Calculated properties

With DFT (r2SCAN), we obtain for LaMg2ZnN3 (P63/mmc) a density of 4.99 g/cm³ and a cohesive energy of 4.17 eV/atom.
Calculations on scheelite-type CaZnF4 with DFT (r2SCAN) yield a density of 3.97 g/cm³ and a cohesive energy of 4.58 eV/atom.
With DFT (PBE), we obtain for ErIrPtSi2 (P4/nmm) a density of 12.03 g/cm³ and a states at Fermi level of 0.30 per eV per atom.
Calculations on BaGaH5 (Pmn21) with DFT (r2SCAN) yield a density of 3.59 g/cm³, an energy above competing phases of -4 meV/atom and a cohesive energy of 2.70 eV/atom.
Calculations on CsTa3O6(SeO3)2 (P-3m1) with DFT (PBE) yield a density of 5.72 g/cm³, an energy above competing phases of -75 meV/atom and a cohesive energy of 5.92 eV/atom.
With DFT (r2SCAN), we obtain for K2AgAuO4 (Amm2) a density of 4.92 g/cm³, an energy above competing phases of 8 meV/atom and a cohesive energy of 3.26 eV/atom.
With DFT (r2SCAN), we obtain for Na3VO4 (P-43m) a density of 2.61 g/cm³, an energy above competing phases of 42 meV/atom and a cohesive energy of 4.71 eV/atom. In the lab, Na3VO4 (cubic) shows a density of 2.722 g/cm³.
With DFT (r2SCAN), we obtain for Ni21Ge2B6 (Fm-3m) a density of 8.59 g/cm³, an energy above competing phases of -5 meV/atom, a cohesive energy of 5.18 eV/atom and a states at Fermi level of 0.56 per eV per atom.